Calculated properties

A surface C atom (bonded to 3 H and Si; 0.3 Å below the surface's top heavy atom; one of 9 alike) of amorphous SiO2 with 2.1 OSiMe3 and 2.1 OH per nm² was studied in HSE06 ΔSCF on r2SCAN+rVV10 geometries (remark: its lab check passed, but had no case like this; one small patch, and a learned potential made the glass; the surface is metastable, as it has a lower form), where its C 1s XPS binding energy on the vacuum scale with single-line experimental calibration equals 289.14 eV.
A C atom (in C4O4W; bonded to O and W; one of 4 alike) of the adsorbed product of the step W(CO)5* → W(CO)4* + CO* (earlier: W(CO)6 dissociates at its bond to CO) on Ir(111) (clean surface) (adsorbate coverage of 0.98 per nm²) was studied in r2SCAN ΔSCF on r2SCAN+rVV10 geometries (remark: its lab check passed, but had no case like this; the product may have lower forms), where its C 1s core-level binding energy relative to EF (calibrated against one experimental peak) equals 285.39 eV.
A C atom (in CH3; bonded to 3 H, and to Al and 2 Ru of the surface) of reacted Pt(MeCp)Me3 (split into C8H12Pt (on Al and Ru), CH3 (on Al and Ru) and H (on Ru)) on pristine RuAl(110) (adsorbate coverage of 1.00 per nm²) was studied in PBEsol ΔSCF on r2SCAN+rVV10 geometries (remark: its lab check passed, but had no case like this; other products may be lower), where its C 1s core-level binding energy relative to EF (calibrated against one experimental peak) equals 284.24 eV.
Within r2SCAN ΔSCF on r2SCAN+rVV10 geometries, a C atom (bonded to H and 2 C, and to 3 Mo of the surface; one of 2 alike) of intact adsorbed MgCp2 on Mo(110) (clean surface) (adsorbate coverage of 0.89 per nm²) (remark: its lab check passed, but had no case like this; partly dissociated, with a bond stretched by over 18%) is found to have a C 1s core-level binding energy relative to EF (calibrated against one experimental peak) of 284.63 eV.
A C atom (in C5H5; bonded to H and 2 C, and to Pt of the surface; one of 5 alike) of the adsorbed product of the step RuCp2 → Ru(C5H5)* + C5H5* on Pt(111) (clean surface) (adsorbate coverage of 0.94 per nm²) was studied in RPBE ΔSCF on r2SCAN+rVV10 geometries (remark: its lab check passed, but had no case like this; the program warned about the relaxation's electronic state; the product may have lower forms), where its C 1s core-level binding energy relative to EF (calibrated against one experimental peak) equals 284.36 eV.
A C atom (bonded to 2 H, N and C; C-N 1.41 Å, C-C 1.51 Å) of intact adsorbed NEt3 on Ru(0001), with a quarter layer of O in hcp hollows (2×2) (coverage 0.99 per nm²) was studied in r2SCAN ΔSCF on r2SCAN+rVV10 geometries (remark: its lab check passed, but had no case like this), where its C 1s core-level binding energy relative to EF (calibrated against one experimental peak) equals 285.17 eV.
Within r2SCAN ΔSCF on r2SCAN+rVV10 geometries, a C atom (in C7H18NSi, which has no bond to the surface; bonded to 3 H and Si; C-Si 1.85 Å; one of 2 alike) of reacted trimethyl(pyrrolidino)silane (turned into C7H18NSi (with H from the slab, with no bond to the surface)) on TiN(111) slab capped by a complete O plane in place of the next N plane, with one O–H bond per three capping O atoms (adsorbate coverage of 1.08 per nm²) (remark: its lab check passed, but had no case like this; an idealized termination; other products may be lower; the hole is probably overscreened in this small cell; a charge-transfer final state, so the main line may lie higher) is found to have a C 1s core-level binding energy relative to EF (calibrated against one experimental peak) of 285.85 eV.
A C atom (in CH3; bonded to 3 H, and to Si of the surface) of reacted AlMe3 (split into C2H6Al (on Si) and CH3 (on Si)) on bare Si(100), with buckled dimers (p(2×2)) (coverage 0.85 per nm²) was studied in HSE06 ΔSCF on r2SCAN+rVV10 geometries (remark: its lab check passed, but had no case like this; other products may be lower), where its C 1s core ionization energy (relative to the vacuum level of the surface with no adsorbate, calibrated using one experimental peak) equals 288.91 eV.
A surface C atom (bonded to 3 Si, and to O of the adsorbate; level with the adsorbate-free surface's top heavy atom) beside reacted atomic O (turned into OH (with H from the slab, on C)) on 4H-SiC(0001̄):H (one H on every first-layer C) (adsorbate coverage of 1.02 per nm²) was studied in HSE06 ΔSCF on r2SCAN+rVV10 geometries (remark: other products may be lower), where its C 1s core ionization energy (relative to the vacuum level of the surface with no adsorbate, calibrated using one experimental peak) equals 287.68 eV and its C 1s relative binding energy (substrate line set to zero) equals 1.72 eV.
A C atom (bonded to 3 H and C; one of 6 alike) of gaseous bis(tert-butylimido)bis(dimethylamido)molybdenum (Mo(NtBu)2(NMe2)2) (single molecule in vacuum) was studied in r2SCAN ΔSCF on r2SCAN+rVV10 geometries (remark: its lab check passed, but lacked some of these elements), where its C 1s XPS binding energy on the vacuum scale with single-line experimental calibration equals 289.88 eV, its C 1s core-level shift with respect to C bound to 4 H atoms in gaseous CH₄ equals -0.96 eV, its C 1s BE shift, initial-state part (reference: C bonded to 4 H in gas-phase CH₄) equals 0.16 eV and its final-state relaxation contribution to the C 1s chemical shift from carbon bonded to 4 hydrogen atoms in the free CH₄ molecule equals -1.12 eV.
A C atom (bonded to 3 H and Al) of intact adsorbed AlMe2Cl on clean C54-TiSi₂(001) (adsorbate coverage of 0.64 per nm²) was studied in PBEsol ΔSCF on r2SCAN+rVV10 geometries (remark: its lab check passed, but had no case like this; the thin slab distorts; the surface is metastable, as it has a lower form; at best metastable, as a reacted form is lower), where its C 1s core-level binding energy relative to EF (calibrated against one experimental peak) equals 283.83 eV.
A C atom (in C4H11NSi; bonded to 2 H and Si, and to Si of the surface) of reacted SiMe3(NMe2) (split into C4H11NSi (on N and Si), H (on N) and CH3 (on Si)) on bare (0001) β-Si₃N₄ (adsorbate coverage of 0.67 per nm²) was studied in PBEsol ΔSCF on r2SCAN+rVV10 geometries (remark: its lab check passed, but had no case like this; the surface is metastable, as it has a lower form; other products may be lower), where its C 1s core ionization energy (relative to the vacuum level of the surface with no adsorbate, calibrated using one experimental peak) equals 289.69 eV.
A C atom (in C4H10Al; bonded to 3 H and C; C-C 1.53 Å) of reacted AlEt3 (split into C4H10Al (on O) and C2H5 (on Ga)) on bare, unpassivated amorphous InGaZnO₄ (adsorbate coverage of 0.86 per nm²) was studied in HSE06 ΔSCF on r2SCAN+rVV10 geometries (remark: its lab check passed, but had no case like this; one small patch, and a learned potential made the glass; other products may be lower), where its C 1s core ionization energy (relative to the vacuum level of the surface with no adsorbate, calibrated using one experimental peak) equals 289.68 eV.
A C atom (bonded to H and 2 C; one of 2 alike) of intact adsorbed thiophene on hydroxyl-covered monoclinic HfO₂(1̄11) with OH densities of 2.3 nm⁻² (terminal) and 2.3 nm⁻² (bridging) (adsorbate coverage of 0.76 per nm²) was studied in PBEsol ΔSCF on r2SCAN+rVV10 geometries (remark: its lab check passed, but had no case like this), where its C 1s core ionization energy (relative to the vacuum level of the surface with no adsorbate, calibrated using one experimental peak) equals 289.94 eV.
A C atom (in C6H16HfN2; bonded to 3 H and N; one of 2 alike) of the adsorbed product of the step O-H* + O-Hf(NEtMe)3* → (O)2Hf(NEtMe)2* + HNEtMe (earlier: Hf(NEtMe)4 binds at O-H and loses NEtMe as HNEtMe) on hydroxylated α-Al₂O₃(0001) surface with 15.3 bridging OH groups per nm² (adsorbate coverage of 0.73 per nm²) was studied in HSE06 ΔSCF on r2SCAN+rVV10 geometries (remark: its lab check passed, but had no case like this; the product may have lower forms), where its C 1s core ionization energy (relative to the vacuum level of the surface with no adsorbate, calibrated using one experimental peak) equals 289.68 eV.
A C atom (in C2H2F3O2; bonded to H, 2 O and C) of reacted CF3COOH (turned into C2H2F3O2 (with H from the slab, on Si)) on Si0.5Ge0.5(100)-(2×1), with one H on each dimer atom (coverage 0.82 per nm²) was studied in r2SCAN ΔSCF on r2SCAN+rVV10 geometries (remark: one random arrangement of the alloy; other products may be lower), where its C 1s core ionization energy (relative to the vacuum level of the surface with no adsorbate, calibrated using one experimental peak) equals 293.22 eV.